Compound  Case  Theory  Remark  Oxygen partial atomic charge (IAO scheme, ground state) [e]
a-Al<sub>2</sub>O<sub>3</sub>/(-201) β-Ga<sub>2</sub>O<sub>3</sub> heterostructure  O atom (bonded to 2 Al at 1.80 to 1.83 Å and 1 Ga at 1.95 Å; 2.6 Å from the defect's centre; 1.2 Å into the amorphous Al2O3 from the interface) at an O vacancy (charge 0; 0.8 Å into the β-Ga2O3 from the interface) in a stack  HSE  one small model of the interface; the glass has partly ordered  -0.83
SiO2 on Si(001) (model 2)  O atom (bonded to 2 Si at 1.60 to 1.63 Å with an angle of 137°; 2.6 Å from the defect's centre; 1.5 Å into the amorphous SiO2 from the interface) at interstitial H (charge +1; 0.3 Å into the Si from the interface) in a stack  HSE  one small model of the interface  -0.90